RuH2(PF3)2(ads) on RuAl(100) with Al termination and a precoverage of 7.4 Al/nm², supercell area of 1.07 nm²
functional: rev-vdW-DF2
Bader charge on the adsorbate (net): -2.17 e
adsorbate-induced work function change: 0.57 eV
largest harmonic frequency of the adsorbed species: 1708 1/cm

F-43m InAs containing 6.6×10²⁰ cm⁻³ of Sn_In defects (3.7% of In sites), periodic dopant array, charge state q = 0, cell fixed to the undoped r2SCAN+rVV10 lattice, no SOC
functional: TASK on r2SCAN geometries
remark: the same calculation in HSE06 missed its lab check
computed dopant-induced band-gap change ΔE_g between host-derived band edges: -0.111 eV

surface reaction CH3C(O)2CHC(CH3)O_ads → CH3C(CH)O_ads + CH3C(O)O_ads over Mo(321)
functional: harmonic transition-state theory on rev-vdW-DF2
remark: this method missed its lab check on barriers
log10 of the rate constant of the forward reaction in s⁻¹ at 200 °C: 8.8
log10 of the rate constant of the forward reaction in s⁻¹ at 300 °C: 9.6
log10 of the rate constant of the forward reaction in s⁻¹ at 400 °C: 10.1
log10 of the reverse reaction rate per site in s⁻¹ at unit coverages and 300 °C: 2.5

oxygen vacancy (V_O) in the vicinity of the Si4O5N2/Si(001) interface, distance to interface 2 = 2.7 Å, in a-Si4O5N2, Si coordination number 2
functional: HSE06
remark: one site in one model
net spin magnetic moment in charge state +2: 0.00 μ_B
minimum Si–Si distance across the vacancy (q = +2): 4.76 angstrom

α-alumina, point defect F(i), 1×10²⁰ cm⁻³ of defects in the -1 charge state, neglecting phonon-carrier scattering
functional: r2SCAN + T-matrix and Boltzmann transport
remark: this method missed its lab check on dopants that give free carriers; the defect's scattering is probably a little low
⟨τ_ph-def⁻¹⟩ at 2 THz: 0.54 ns⁻¹
⟨τ_ph-def⁻¹⟩ at 3 THz: 2.9 ns⁻¹
⟨τ_ph-def⁻¹⟩ at 4 THz: 12 ns⁻¹
⟨τ_ph-def⁻¹⟩ at 6 THz: 140 ns⁻¹
⟨τ_ph-def⁻¹⟩ at 8 THz: 110 ns⁻¹
⟨τ_ph-def⁻¹⟩ at 12 THz: 150 ns⁻¹

non-crystalline InGaZnO4, O atom (of a hydroxyl; neighbours Ga at 1.95 Å (which has 5 O), Zn at 2.03 Å (5 O), In at 2.26 Å (5 O); H at 1.009 Å; 1.01 Å from the defect) at an O vacancy holding two H (charge +2; as one H on metal and a hydroxyl; the missing O was bonded to 2 In, 1 Ga and 1 Zn; nearest metals Ga at 2.0 Å, In at 2.2 Å, Zn at 2.5 Å, In at 2.5 Å and Zn at 3.2 Å)
functional: r2SCAN
remark: such values missed their lab check; a learned potential made the glass
¹⁷O quadrupole coupling constant (C_Q): -4.06 MHz
EFG tensor asymmetry: 0.39

reaction between SiF(CH3)2(OSiH3) and H3PO4 in aqueous solution giving SiF(CH3)2(OP(O)(OH)2) and SiH3(OH), non-ionized species at 1 mol·L⁻¹ in pure water, solvent not modeled explicitly
functional: PBE0-D3(BJ)/SMD//B3LYP-D4
remark: checked against only a few measurements
change in Gibbs energy on reaction at 25 °C: 7.5 kJ mol⁻¹

Pca2₁ HfO2 with 6.25% Si on the cation sites, (001) film, -3% biaxial strain, one Hf30Si2O64 SQS, lowest-barrier unconstrained switching path found, 32 f.u.
functional: r2SCAN+rVV10
remark: not checked against measurements
barrier height for polarization switching: 27.5 meV per formula unit

slab model of the tetragonal HfO2 (101) surface (P42/nmc, free-standing, 6 cation layers), indexed on a 3.6 × 3.6 × 5.2 Å cell, bare, doped with 1 Zr for Hf per 45 Å² cell, dopants in the second cation layer
functional: one-shot HSE06 on r2SCAN+rVV10 orbitals and geometries
remark: the same calculation in r2SCAN+rVV10 missed its lab check; the doped film is only metastable; the doped film is only metastable with the dopants in the middle
segregation energy from the film's middle (negative if favorable): 0.006 eV per Zr

the aqueous oxidation of the Ge-Te bond of GeH2(OH)-TeGeH3 (a cluster model of GeTe) by Br2, 3 further explicit waters, etchant at 1 mol/L, multistep oxidation
functional: ωB97M-V/SMD//B3LYP-D4
remark: this method missed its lab check; the vibrations don't confirm a saddle
electronic energy of the second transition state relative to the separated reactants (Ge-O forms, Ge-Te breaks and Br-Br breaks): -106.2 kJ/mol

an isolated pair of neutral B and Pb atoms, lowest electronic state found, head-on collision, by centre-of-mass energy
functional: scalar-relativistic ωB97M-V
remark: not checked against measurements
distance of closest approach at 300 eV: 0.653 angstrom
distance of closest approach at 1000 eV: 0.4385 angstrom
distance of closest approach at 3000 eV: 0.2859 angstrom

H_i defect in amorphous In-Ga oxide, cation ratio In:Ga = 1:2, mean over 7 sites with 1 Ga around the site, Fermi level at the conduction band minimum, against ½H2
functional: HSE06
remark: a learned potential made the glass; not checked against measurements
E_f (q = -1, hydride only at q = -1): 0.99 eV